Calculated properties

r2SCAN with HSE06's shift predicts that amorphous SiO2-B2O3 (30.7 mol% B2O3, balance SiO2) (remark: a learned potential made the glass) has a calculated Eg (Tauc) of 8.39 eV and a n(633 nm) of 1.455.

r2SCAN with HSE06's shift predicts that amorphous Si72Zr23P5 oxide (remark: a learned potential made the glass) has a calculated Eg (Tauc) of 6.07 eV and a n(633 nm) of 1.589.

r2SCAN with HSE06's shift predicts that amorphous Zr0.55Al0.25Si0.2O1.18N0.46 (remark: a learned potential made the glass) has a calculated Eg (Tauc) of 3.88 eV and a n(633 nm) of 2.151.

r2SCAN with HSE06's shift predicts that amorphous B2O3-MgO (46.2 mol% MgO, balance B2O3) (remark: a learned potential made the glass) has a calculated Eg (Tauc) of 6.89 eV and a n(633 nm) of 1.548.

r2SCAN with HSE06's shift gives amorphous HfO2-SiO2-Al2O3 (27.8 mol% SiO2 and 3.1 mol% Al2O3, balance HfO2) (remark: a learned potential made the glass) a calculated Eg (Tauc) of 5.68 eV and a n(633 nm) of 1.929.

r2SCAN with HSE06's shift predicts that amorphous Ge43Te37Se20 (remark: a learned potential made the glass; this method failed a lab check: Tauc gap, between like materials) has a calculated Eg (Tauc) of 0.663 eV.

r2SCAN with HSE06's shift predicts that amorphous HfO2-Ta2O5-Y2O3-La2O3 (18.5 mol% Ta2O5, 11 mol% Y2O3 and 7.5 mol% La2O3, balance HfO2) (remark: a learned potential made the glass) has a calculated Eg (Tauc) of 4.93 eV and a n(633 nm) of 2.085.

r2SCAN with HSE06's shift gives amorphous Hf43Al26Zr26Y5 oxynitride with 46% N (remark: a learned potential made the glass) a calculated Eg (Tauc) of 3.24 eV and a n(633 nm) of 2.407.

r2SCAN with HSE06's shift predicts that amorphous La90Mg10 oxide (remark: a learned potential made the glass) has a calculated Eg (Tauc) of 4.81 eV and a n(633 nm) of 2.079.

r2SCAN with HSE06's shift predicts that amorphous Te53Ge40S7 (remark: a learned potential made the glass; this method failed a lab check: Tauc gap, between like materials) has a calculated Eg (Tauc) of 0.455 eV.

r2SCAN with HSE06's shift predicts that amorphous Te62Ge22Sb16 (remark: a learned potential made the glass; this method failed a lab check: Tauc gap, between like materials) has a calculated Eg (Tauc) of 0.552 eV.

r2SCAN with HSE06's shift predicts that amorphous Te36S31Sb19Ge14 (remark: a learned potential made the glass; this method failed a lab check: Tauc gap, between like materials) has a calculated Eg (Tauc) of 1.15 eV.